Computed values

a-InGaZnO4 (low density, 4.75 g/cc), O atom (bonded to 2 Ga and 1 Zn at 1.83 to 1.95 Å), quenched structure 8, no defects by LAK on r²SCAN geometries (remark: such values missed their lab check; a learned potential made the glass; the sign means little, as η is near 1) → quadrupole coupling C_Q of ¹⁷O -4.79 MHz